Calculated properties

formula, case, theory, remark, "E_rel (q = +2, from the q = +1 geometry) [eV]", "S (q = +2, from the q = +1 geometry)", "energy of the effective phonon mode at charge +2, 1D configuration coordinate for the +2/+1 transition [meV]", "E_rel (q = +1, from the q = +2 geometry) [eV]", "S (q = +1, from the q = +2 geometry)", "energy of the effective phonon mode at charge +1, 1D configuration coordinate for the +2/+1 transition [meV]"
monoclinic hafnium oxide, "vacancy on the oxygen sublattice (V_O), on O bonded to 3 Hf at 2.08 Å on average, magnetization 0 μB per cell at charge +2 and 1 μB per cell at charge +1", HSE06, such values missed their lab check, 1.27, 43, 25, 1.26, 42, 26